Q: What does PBEsol give for tetragonal cupric oxide (No. 131) ((100)-plane biaxial strain: +1.5%)?
A: The density of states within about 0.2 eV of the Fermi level is 0.565 states/eV per atom, the mean Fermi velocity is 2.923 10⁵ m/s, the energy relative to the unstrained cell is 4.605 meV/atom and the mean in-plane stress, positive in tension is 4.552 GPa.